HSE gives VY4P2Se [P2/m] a ΔE_f of -1.3 eV/atom.
r²SCAN predicts that BiYAg2Te4 [P2/m] (at the lattice parameters of Na2YBiTe4) (remark: doubtful) has a mean high-frequency relative permittivity of 15.62 and a long-wavelength refractive index n_∞ averaged over polarisation directions of 3.952.